Relaxed structures from a DFT study of these cases:
- C on O's site with added H near the interface of amorphous HfO2 on amorphous InGa3Zn2O8
- C on O's site near the interface of amorphous HfO2 on amorphous InGa3Zn2O8

They can include metastable forms and reference structures, such as a clean host or a free molecule. Learned potentials proposed many of the starting structures, and made any amorphous part.

A periodic cell (CGa30HHf40In10O159Zn20, charge +7), relaxed in r2SCAN:
261
Lattice="11 0 0 0 11 0 0 0 25.96" pbc="T T T"
Ga 0.914 4.841 0.261
O 0.615 1.349 0.472
Ga 1.89 9.302 0.566
O 4.454 10.913 0.669
O 4.575 5.664 0.776
O 0.664 7.95 0.753
O 3.532 8.414 0.945
Zn 4.9 1.824 1.006
In 9.637 2.421 1.015
O 10.303 5.785 0.96
O 7.725 9.875 1.354
O 1.895 5.598 1.699
O 7.3 5.828 1.721
Zn 7.326 0.765 1.778
Zn 7.213 7.913 1.788
In 9.841 9.824 1.828
O 1.075 10.325 1.901
Ga 1.471 1.325 2.137
O 3.272 1.946 2.126
Zn 5.764 4.579 2.079
Ga 4.63 9.763 2.137
O 6.269 2.653 2.189
Zn 2.823 3.847 2.329
Ga 0.513 6.83 2.285
O 9.22 7.771 2.332
O 9.389 0.848 2.428
O 0.925 3.183 2.486
In 3.499 6.818 2.494
O 8.996 3.639 2.607
Ga 8.985 5.505 2.576
O 5.407 8.084 2.803
O 5.851 0.067 3.051
O 1.677 7.875 3.282
O 4.179 4.812 3.405
O 3.416 10.129 3.482
Zn 7.585 2.838 3.644
O 10.655 5.798 3.584
Zn 4.067 1.003 3.732
Ga 1.518 9.726 3.682
O 1.228 0.782 3.992
Ga 0.442 4.167 3.956
O 10.379 9.683 4.024
In 10.158 0.859 4.431
O 8.268 6.017 4.355
In 9.206 7.93 4.456
Ga 6.865 10.674 4.519
Ga 5.66 7.853 4.638
O 3.731 7.033 4.695
O 8.117 1.061 4.844
O 7.276 8.911 4.753
O 10.555 2.988 5.062
O 1.749 4.925 5.157
Ga 3.606 5.183 5.181
O 3.589 2.024 5.268
O 6.858 3.415 5.348
O 1.795 9.609 5.586
Ga 7.33 5.158 5.65
O 5.965 6.38 5.684
Ga 3.025 8.308 5.807
O 5.962 0.456 5.947
In 1.895 1.11 6.029
Zn 5.07 2.814 6.169
O 4.801 8.813 6.222
Zn 0.908 6.254 6.328
O 10.265 7.682 6.3
O 10.861 0.323 6.503
Ga 7.544 1.518 6.604
Zn 0.123 9.388 6.61
Ga 10.539 3.576 6.784
O 4.196 4.491 6.808
Ga 4.89 10.47 7.033
O 2.282 7.38 7.242
Zn 6.151 7.348 7.318
O 9.056 2.607 7.439
O 10.62 5.268 7.361
O 3.21 0.117 7.461
O 7.897 5.407 7.462
O 0.774 2.394 7.598
Ga 9.284 6.717 7.609
O 8.433 0.18 7.711
O 6.309 2.384 7.733
O 7.822 8.053 7.949
Ga 10.097 1.086 8.068
Ga 7.609 9.766 8.527
O 0.603 9.659 8.614
O 5.848 10.331 8.592
Ga 4.312 4.591 8.658
O 4.954 6.726 8.665
In 7.707 3.658 8.776
Ga 3.201 7.33 8.832
Ga 2.305 10.392 8.871
Zn 1.922 2.808 8.986
Zn 5.519 1.357 9.191
O 3.863 2.837 9.238
O 10.132 7.118 9.271
O 2.865 5.613 9.497
O 3.378 9.04 9.565
O 5.94 4.544 9.703
O 1.853 0.808 9.93
Ga 0.126 8.509 9.931
O 9.965 1.321 10.013
O 9.107 4.17 10.243
In 6.255 6.482 10.336
O 8.329 10.035 10.268
O 7.083 2.153 10.379
Ga 9.563 5.902 10.554
O 4.77 0.479 10.741
O 6.151 8.484 10.738
Ga 8.294 0.845 10.804
O 1.543 3.507 10.773
Ga 4.732 9.664 10.758
Ga 1.726 5.525 10.925
O 1.413 7.527 10.857
Zn 0.44 0.351 11.119
O 8.165 6.902 11.103
In 3.246 1.824 11.184
Zn 5.902 3.376 11.373
In 10.537 3.137 11.541
Ga 7.873 8.701 11.466
O 10.969 5.359 11.593
O 10.882 9.541 11.613
O 6.186 5.282 12.265
O 4.258 3.212 12.355
Ga 0.916 8.234 12.547
O 4.407 9.189 12.529
O 8.145 0.629 12.629
O 10.918 1.392 12.717
O 2.3 5.899 12.73
O 2.534 0.671 12.77
Ga 3.064 4.266 13.227
C 6.826 5.046 13.332
O 10.552 7.322 13.329
O 7.779 8.822 13.268
Zn 9.882 10.765 13.426
O 1.412 3.51 13.543
O 9.743 3.961 13.498
Zn 5.878 8.667 13.59
Zn 3.254 10.12 13.648
Hf 0.219 5.392 13.702
O 6.741 3.846 13.867
O 7.58 5.856 13.953
O 2.029 8.505 13.996
Hf 1.52 1.531 14.24
Hf 7.305 0.68 14.447
Zn 8.884 7.601 14.413
O 4.103 5.12 14.537
Hf 3.149 6.989 14.835
O 0.32 10.859 14.888
O 5.649 1.713 15.092
O 5.058 7.688 15.068
Hf 8.676 4.172 15.174
O 9.873 5.844 15.226
O 5.967 10.245 15.186
O 8.769 10.63 15.22
O 8.455 2.156 15.345
O 3.154 2.514 15.335
O 1.487 5.773 15.312
Hf 4.949 3.551 15.439
O 2.838 10.796 15.453
H 6.698 5.68 15.678
O 0.601 2.197 16.017
O 7.968 7.738 16.197
Hf 9.942 1.005 16.258
O 6.809 4.91 16.281
Hf 1.27 9.504 16.35
Hf 4.578 0.433 16.426
O 2.695 7.876 16.576
Hf 6.216 8.71 16.562
O 10.871 7.896 16.704
Hf 0.136 5.852 16.875
O 9.801 4.167 16.971
Hf 2.154 2.819 17.229
O 4.429 3.708 17.288
O 10.445 10.371 17.406
O 4.74 9.742 17.575
O 6.013 1.139 17.726
Hf 9.193 8.576 17.768
O 3.481 1.441 17.929
O 1.615 4.621 17.87
O 5.495 7.263 17.856
O 7.486 9.706 17.966
O 2.096 10.022 18.018
O 9.437 1.651 18.071
Hf 6.828 5.87 18.17
Hf 3.492 8.13 18.509
O 1.051 1.882 18.673
O 8.37 6.93 18.784
Hf 10.292 3.418 18.92
O 10.722 5.783 18.885
Hf 5.239 2.708 18.955
O 1.606 7.635 19.179
Hf 10.16 0.209 19.394
O 5.953 4.694 19.366
Hf 6.593 0.046 19.45
Hf 2.729 0.385 19.545
O 3.67 6.281 19.524
O 10.123 8.941 19.508
O 8.695 4.346 19.752
O 6.979 2.113 19.887
Hf 1.679 5.673 19.884
O 4.723 0.913 20.098
O 3.466 9.45 20.11
O 8.417 10.849 20.324
O 0.621 3.948 20.435
O 0.878 10.805 20.386
O 9.941 1.991 20.541
O 4.121 3.368 20.477
Hf 9.47 6.176 20.506
Hf 0.868 8.765 20.724
O 6.236 9.679 20.984
O 2.427 1.608 21.221
Hf 4.611 5.253 21.192
O 0.301 6.766 21.3
Hf 7.769 3.254 21.403
O 8.255 7.503 21.417
Hf 0.608 2.243 21.647
O 2.578 5.564 21.712
O 6.574 4.84 21.876
Hf 4.452 9.013 21.95
Hf 8.18 9.492 21.906
O 5.291 7.098 21.968
O 10.324 9.416 22.031
Hf 4.258 2 22.138
O 2.351 8.38 22.145
O 9.057 5.1 22.192
O 6.287 2.167 22.515
O 4.255 10.932 22.564
O 4.223 3.984 22.928
Hf 7.177 6.541 22.918
O 8.742 2.67 23.095
O 0.554 3.43 23.224
Hf 1.702 6.705 23.156
O 0.467 0.898 23.316
O 7.209 8.573 23.491
O 8.715 10.638 23.549
Hf 10.723 10.113 23.857
Hf 9.69 4.301 23.984
O 0.396 8.159 24.001
O 3.248 1.708 24.094
O 4.333 8.865 24.068
Hf 7.149 2.094 24.444
O 3.191 6.305 24.419
O 0.374 5.734 24.525
O 5.877 5.867 24.495
O 8.661 6.277 24.495
O 6.118 0.231 24.628
Hf 3.976 10.817 24.608
Hf 1.329 2.145 24.754
Hf 4.196 4.412 24.852
O 1.96 10.297 24.995
Hf 7.523 9.889 25.188
O 8.156 3.753 25.278
O 5.491 2.944 25.409
Hf 10.236 7.29 25.41
Hf 4.714 7.399 25.418
O 10.761 3.464 25.586
O 2.404 3.781 25.629
O 9.636 9.315 25.553
Zn 7.317 5.4 25.818
O 8.204 1.107 25.913
O 6.426 8.241 25.938

A periodic cell (CGa30HHf40In10O159Zn20, charge +7), relaxed in r2SCAN:
261
Lattice="11 0 0 0 11 0 0 0 25.96" pbc="T T T"
Ga 0.915 4.843 0.26
O 0.62 1.356 0.482
Ga 1.897 9.309 0.57
O 4.462 10.916 0.669
O 4.581 5.667 0.775
O 0.661 7.965 0.758
O 3.538 8.417 0.945
Zn 4.905 1.826 1.004
In 9.643 2.418 1.02
O 10.311 5.791 0.963
O 7.731 9.877 1.351
O 1.904 5.602 1.693
O 7.305 5.831 1.723
Zn 7.331 0.765 1.78
Zn 7.215 7.917 1.787
In 9.85 9.824 1.828
O 1.086 10.332 1.908
Ga 1.482 1.329 2.145
O 3.281 1.952 2.13
Zn 5.769 4.582 2.078
Ga 4.638 9.768 2.139
O 6.27 2.657 2.195
Zn 2.83 3.854 2.329
Ga 0.527 6.832 2.284
O 9.218 7.775 2.333
O 9.395 0.846 2.433
O 0.936 3.187 2.493
In 3.512 6.822 2.495
O 9 3.644 2.603
Ga 8.992 5.51 2.575
O 5.415 8.09 2.81
O 5.862 0.07 3.061
O 1.693 7.875 3.281
O 4.184 4.821 3.409
O 3.425 10.139 3.484
Zn 7.592 2.844 3.645
O 10.665 5.805 3.582
Zn 4.084 1.013 3.733
Ga 1.533 9.724 3.687
O 1.236 0.785 4
Ga 0.448 4.173 3.958
O 10.393 9.683 4.026
In 10.167 0.857 4.436
O 8.282 6.015 4.362
In 9.216 7.932 4.456
Ga 6.875 10.681 4.533
Ga 5.671 7.859 4.646
O 3.745 7.042 4.706
O 8.129 1.069 4.848
O 7.287 8.917 4.761
O 10.546 2.996 5.056
O 1.756 4.928 5.165
Ga 3.613 5.192 5.186
O 3.604 2.028 5.274
O 6.874 3.415 5.359
O 1.813 9.608 5.594
Ga 7.342 5.162 5.66
O 5.984 6.391 5.695
Ga 3.045 8.31 5.83
O 5.983 0.46 5.97
In 1.911 1.101 6.028
Zn 5.076 2.825 6.182
O 4.82 8.82 6.239
Zn 0.925 6.258 6.341
O 10.283 7.684 6.295
O 10.872 0.322 6.517
Ga 7.559 1.546 6.605
Zn 0.138 9.389 6.616
Ga 10.546 3.585 6.776
O 4.209 4.507 6.816
Ga 4.913 10.474 7.056
O 2.312 7.366 7.261
Zn 6.182 7.356 7.33
O 10.628 5.272 7.362
O 3.234 0.13 7.468
O 9.068 2.625 7.455
O 7.906 5.418 7.477
O 0.785 2.404 7.58
Ga 9.299 6.728 7.602
O 8.442 0.203 7.716
O 6.326 2.405 7.743
O 7.853 8.071 7.959
Ga 10.109 1.101 8.078
Ga 7.634 9.786 8.535
O 0.655 9.626 8.605
O 5.861 10.325 8.626
Ga 4.346 4.62 8.668
O 4.988 6.736 8.681
In 7.717 3.67 8.805
Zn 1.982 2.809 8.921
Ga 3.231 7.332 8.855
Ga 2.329 10.404 8.876
Zn 5.524 1.403 9.2
O 3.896 2.857 9.221
O 10.18 7.123 9.252
O 2.918 5.622 9.544
O 3.405 9.05 9.571
O 5.957 4.558 9.743
O 1.834 0.823 9.908
Ga 0.208 8.476 9.928
O 9.974 1.332 10.028
O 9.13 4.173 10.269
O 8.342 10.069 10.275
O 7.076 2.195 10.414
In 6.278 6.49 10.371
Ga 9.637 5.902 10.517
O 4.753 0.519 10.72
O 1.588 3.494 10.72
Ga 4.788 9.701 10.718
Ga 8.285 0.876 10.827
O 6.195 8.489 10.766
O 1.467 7.493 10.903
Ga 1.824 5.479 11.007
O 8.223 6.881 11.105
Zn 0.494 0.305 11.173
In 3.225 1.855 11.176
In 10.634 3.075 11.447
Zn 5.84 3.407 11.424
Ga 7.941 8.694 11.442
O 0.015 5.335 11.59
O 10.888 9.498 11.581
O 6.158 5.347 12.319
O 4.172 3.256 12.365
O 4.453 9.281 12.502
O 8.049 0.648 12.643
Ga 0.919 8.236 12.558
O 2.416 0.64 12.686
O 10.826 1.348 12.727
H 8.893 4.462 12.745
O 2.312 5.804 12.837
O 7.86 8.835 13.245
O 9.517 4.002 13.322
C 6.776 5.087 13.395
O 10.572 7.301 13.352
Zn 9.77 10.744 13.448
O 1.215 3.468 13.466
Ga 3.006 4.103 13.517
Zn 5.932 8.753 13.541
Zn 3.255 10.156 13.61
Hf 0.24 5.384 13.697
O 6.685 3.867 13.884
O 7.55 5.859 14.033
O 2.042 8.528 13.988
Hf 1.457 1.485 14.223
Zn 8.876 7.566 14.396
Hf 7.258 0.778 14.468
O 4.159 5.158 14.61
Hf 3.174 6.987 14.807
O 0.281 10.822 14.88
O 5.031 7.783 14.985
O 5.57 1.768 15.127
O 3.055 2.748 15.152
O 9.885 5.737 15.201
O 5.984 10.278 15.174
O 8.709 10.689 15.228
O 8.492 2.213 15.319
O 1.484 5.74 15.312
Hf 8.522 4.221 15.394
O 2.818 10.912 15.391
Hf 5.078 3.666 15.554
O 0.575 2.193 15.991
O 7.989 7.744 16.159
Hf 9.931 0.998 16.265
Hf 1.25 9.48 16.32
Hf 4.588 0.385 16.43
O 6.823 4.56 16.478
O 2.684 7.868 16.547
Hf 6.217 8.668 16.508
O 10.86 7.875 16.682
Hf 0.129 5.842 16.881
O 9.761 4.188 17.042
Hf 2.177 2.85 17.164
O 4.287 3.707 17.329
O 10.432 10.348 17.398
O 4.755 9.708 17.554
O 6.009 1.143 17.713
O 5.453 7.213 17.749
Hf 9.168 8.546 17.767
O 3.466 1.421 17.852
O 1.577 4.609 17.867
O 7.47 9.676 17.958
O 2.108 10.018 17.96
O 9.44 1.642 18.075
Hf 6.785 5.807 18.095
Hf 3.486 8.116 18.485
O 1.085 1.898 18.639
O 8.35 6.863 18.721
Hf 10.333 3.395 18.942
O 10.726 5.782 18.899
Hf 5.226 2.71 18.951
O 1.599 7.632 19.159
Hf 6.576 0.036 19.433
Hf 10.139 0.18 19.389
O 5.934 4.696 19.376
Hf 2.704 0.396 19.495
O 3.664 6.282 19.515
O 10.096 8.897 19.507
O 8.735 4.31 19.801
O 6.963 2.105 19.888
Hf 1.674 5.671 19.887
O 4.698 0.912 20.057
O 3.458 9.446 20.079
O 0.876 10.772 20.332
O 8.399 10.841 20.31
O 9.979 1.951 20.534
O 4.112 3.36 20.48
O 0.649 3.932 20.451
Hf 9.445 6.179 20.486
Hf 0.86 8.747 20.713
O 6.221 9.684 20.978
O 2.417 1.578 21.211
Hf 4.61 5.257 21.186
O 0.29 6.757 21.296
Hf 7.744 3.257 21.399
O 8.22 7.512 21.381
Hf 0.615 2.232 21.662
O 2.578 5.572 21.712
O 6.559 4.835 21.88
Hf 4.436 9.012 21.929
Hf 8.165 9.491 21.898
O 5.285 7.101 21.96
O 10.314 9.425 22.015
Hf 4.245 1.995 22.132
O 2.341 8.379 22.134
O 9.025 5.154 22.218
O 6.272 2.158 22.518
O 4.254 10.929 22.557
O 4.213 3.981 22.925
Hf 7.189 6.537 22.913
O 8.74 2.68 23.075
O 0.55 3.43 23.232
Hf 1.698 6.705 23.155
O 0.468 0.894 23.324
O 7.221 8.566 23.492
O 8.709 10.642 23.543
Hf 10.712 10.111 23.846
Hf 9.685 4.307 23.98
O 0.389 8.161 23.993
O 3.242 1.705 24.087
O 4.331 8.864 24.057
Hf 7.147 2.094 24.438
O 3.184 6.306 24.421
O 0.371 5.737 24.525
O 5.874 5.87 24.488
O 8.656 6.293 24.514
O 6.12 0.229 24.627
Hf 3.98 10.815 24.602
Hf 1.329 2.147 24.761
Hf 4.197 4.414 24.847
O 1.968 10.3 24.999
Hf 7.524 9.887 25.186
O 8.146 3.762 25.258
O 5.49 2.942 25.406
Hf 10.237 7.294 25.412
Hf 4.713 7.402 25.409
O 9.637 9.321 25.549
O 10.754 3.469 25.589
O 2.405 3.782 25.628
Zn 7.312 5.408 25.818
O 8.205 1.118 25.914
O 6.423 8.246 25.939

A periodic cell (CGa30HHf40In10O159Zn20, charge +7), relaxed in r2SCAN:
261
Lattice="11 0 0 0 11 0 0 0 25.96" pbc="T T T"
Ga 0.909 4.87 0.236
O 0.607 1.366 0.482
Ga 1.882 9.322 0.567
O 0.654 7.971 0.749
O 4.458 10.926 0.667
O 4.566 5.682 0.777
O 3.524 8.429 0.944
Zn 4.891 1.839 0.99
In 9.645 2.425 1.016
O 10.292 5.808 0.953
O 7.716 9.89 1.357
O 1.879 5.606 1.689
O 7.289 5.838 1.716
Zn 7.314 0.78 1.773
Zn 7.199 7.924 1.785
In 9.834 9.835 1.834
O 1.062 10.334 1.914
Ga 1.463 1.328 2.149
O 3.261 1.956 2.115
Zn 5.747 4.587 2.066
Ga 4.623 9.769 2.129
O 6.252 2.662 2.189
Zn 2.799 3.856 2.297
Ga 0.5 6.839 2.275
O 9.207 7.79 2.328
O 9.386 0.856 2.441
O 0.914 3.18 2.513
In 3.487 6.826 2.492
O 8.992 3.647 2.598
Ga 8.974 5.511 2.561
O 5.388 8.086 2.812
O 5.845 0.075 3.056
O 1.674 7.875 3.27
O 4.146 4.82 3.399
O 3.41 10.145 3.471
Zn 7.581 2.849 3.633
O 10.639 5.812 3.579
Zn 4.066 1.016 3.712
Ga 1.531 9.719 3.687
O 1.222 0.78 4.008
Ga 0.413 4.177 3.964
O 10.373 9.679 4.055
O 8.247 6.018 4.344
In 10.153 0.868 4.439
In 9.189 7.924 4.449
Ga 6.859 10.669 4.516
Ga 5.643 7.854 4.645
O 3.704 7.028 4.723
O 7.261 8.907 4.755
O 8.109 1.058 4.854
O 10.512 3.011 5.074
O 1.71 4.92 5.192
Ga 3.569 5.173 5.171
O 3.596 2.01 5.268
O 6.835 3.429 5.317
Ga 7.299 5.165 5.636
O 1.802 9.585 5.593
O 5.957 6.4 5.708
Ga 3.004 8.269 5.875
O 5.978 0.411 5.98
In 1.9 1.102 6.03
Zn 5.085 2.814 6.13
O 10.23 7.662 6.311
O 4.783 8.794 6.259
Zn 0.885 6.235 6.387
O 10.857 0.322 6.508
Ga 7.554 1.473 6.62
Zn 0.095 9.384 6.555
Ga 10.53 3.579 6.802
O 4.207 4.486 6.781
Ga 4.883 10.453 7.058
O 2.244 7.356 7.309
Zn 6.025 7.368 7.35
O 10.598 5.259 7.445
O 7.886 5.368 7.446
O 3.213 0.116 7.468
O 9.058 2.579 7.454
O 0.774 2.392 7.589
Ga 9.22 6.707 7.588
O 8.437 0.148 7.729
O 6.312 2.373 7.709
O 7.748 8.009 7.96
Ga 10.111 1.072 8.087
Ga 7.606 9.732 8.528
Ga 4.297 4.565 8.623
O 0.62 9.609 8.55
O 5.833 10.279 8.637
O 4.856 6.736 8.727
In 7.706 3.642 8.759
Ga 2.301 10.364 8.861
Zn 1.931 2.743 8.983
Ga 3.063 7.289 8.969
Zn 5.482 1.403 9.166
O 3.869 2.813 9.22
O 9.967 7.166 9.306
O 2.826 5.484 9.457
O 3.392 9.042 9.58
O 5.943 4.541 9.674
O 1.831 0.771 9.91
Ga 0.148 8.465 9.861
O 9.985 1.306 10.035
O 9.079 4.138 10.268
In 6.17 6.462 10.349
O 8.376 10.036 10.251
O 7.091 2.153 10.357
Ga 9.664 5.818 10.49
Ga 4.836 9.689 10.646
O 4.787 0.508 10.711
O 1.47 7.399 10.689
O 6.277 8.449 10.684
Ga 8.305 0.855 10.797
O 1.528 3.381 10.797
Ga 1.782 5.331 10.941
Zn 0.489 0.29 11.189
In 3.217 1.777 11.197
Zn 5.877 3.336 11.346
O 8.264 6.826 11.314
Ga 7.928 8.781 11.492
O 10.965 9.431 11.511
In 10.516 3.066 11.61
O 0.012 5.289 11.579
O 6.128 5.28 12.228
O 4.249 3.178 12.32
H 8.143 6.529 12.256
Ga 0.988 8.116 12.431
O 4.568 9.266 12.44
O 8.095 0.6 12.614
O 2.462 0.577 12.722
O 2.336 5.788 12.708
O 10.896 1.319 12.757
Ga 3.112 4.18 13.321
C 6.833 5.049 13.273
O 10.617 7.266 13.283
O 7.875 8.768 13.28
O 9.748 3.958 13.512
Zn 9.848 10.804 13.511
O 1.459 3.424 13.596
Zn 5.946 8.736 13.603
Zn 3.298 10.052 13.565
Hf 0.244 5.329 13.713
O 6.748 3.882 13.833
O 7.665 5.868 13.762
O 2.148 8.41 13.819
Hf 1.603 1.437 14.32
Hf 7.299 0.757 14.456
Zn 9.026 7.645 14.524
O 4.119 5.08 14.603
Hf 3.167 6.976 14.84
O 0.322 10.827 14.938
O 5.024 7.766 15.008
O 5.689 1.818 15.11
O 5.959 10.319 15.143
Hf 8.637 4.227 15.247
O 9.878 5.87 15.221
O 8.751 10.675 15.232
O 8.5 2.196 15.327
O 1.493 5.747 15.313
O 3.226 2.366 15.41
O 2.835 10.727 15.39
Hf 5.157 3.686 15.576
O 0.626 2.182 16.025
O 7.951 7.814 16.169
Hf 9.947 1.043 16.281
Hf 4.529 0.541 16.366
O 6.875 4.638 16.375
Hf 1.243 9.512 16.391
Hf 6.171 8.763 16.538
O 2.651 7.886 16.552
O 10.828 7.921 16.68
Hf 0.147 5.876 16.884
O 9.859 4.185 16.966
Hf 2.184 2.849 17.234
O 4.339 3.751 17.337
O 10.41 10.388 17.434
O 4.691 9.788 17.515
O 5.986 1.17 17.709
O 5.438 7.273 17.755
Hf 9.141 8.587 17.776
O 3.472 1.447 17.949
O 1.61 4.649 17.884
Hf 6.783 5.849 18.026
O 7.438 9.716 17.978
O 2.079 10.049 18.028
O 9.44 1.684 18.085
Hf 3.494 8.162 18.485
O 1.059 1.921 18.681
O 8.34 6.886 18.708
Hf 10.336 3.439 18.925
O 10.724 5.807 18.891
Hf 5.244 2.746 18.956
O 1.603 7.664 19.165
O 5.961 4.738 19.333
Hf 6.575 0.077 19.442
Hf 10.149 0.23 19.407
O 3.674 6.321 19.519
O 10.088 8.91 19.517
Hf 2.735 0.399 19.557
O 8.741 4.338 19.784
O 6.983 2.138 19.88
Hf 1.682 5.702 19.883
O 4.728 0.947 20.108
O 3.502 9.471 20.088
O 8.404 10.869 20.313
O 0.875 10.804 20.375
O 9.962 2 20.548
O 4.127 3.397 20.477
O 0.648 3.969 20.45
Hf 9.438 6.203 20.475
Hf 0.835 8.768 20.717
O 6.228 9.711 20.988
O 2.43 1.618 21.227
Hf 4.621 5.29 21.167
O 0.285 6.778 21.297
Hf 7.773 3.278 21.393
O 8.218 7.532 21.383
Hf 0.619 2.27 21.654
O 2.588 5.599 21.708
O 6.569 4.856 21.859
Hf 4.447 9.032 21.939
Hf 8.16 9.514 21.9
O 5.292 7.122 21.972
O 10.301 9.442 22.026
Hf 4.264 2.025 22.134
O 2.341 8.405 22.125
O 9.034 5.162 22.206
O 6.29 2.182 22.516
O 4.25 10.951 22.562
O 4.223 4.007 22.919
Hf 7.186 6.552 22.907
O 8.75 2.696 23.082
Hf 1.7 6.732 23.144
O 0.559 3.452 23.234
O 0.464 0.919 23.321
O 7.219 8.584 23.497
O 8.698 10.669 23.547
Hf 10.703 10.139 23.849
Hf 9.686 4.325 23.977
O 0.388 8.188 23.992
O 3.247 1.731 24.097
O 4.324 8.882 24.064
Hf 7.154 2.111 24.436
O 3.178 6.321 24.419
O 0.367 5.761 24.515
O 5.869 5.885 24.488
O 8.652 6.304 24.505
O 6.115 0.25 24.63
Hf 3.973 10.835 24.602
Hf 1.328 2.16 24.76
Hf 4.193 4.427 24.839
O 1.96 10.327 25.005
Hf 7.514 9.903 25.187
O 8.149 3.776 25.26
O 5.492 2.962 25.404
Hf 10.228 7.316 25.4
Hf 4.704 7.414 25.408
O 10.755 3.485 25.587
O 2.402 3.798 25.633
O 9.627 9.339 25.551
Zn 7.307 5.419 25.81
O 8.203 1.131 25.92
O 6.412 8.261 25.942
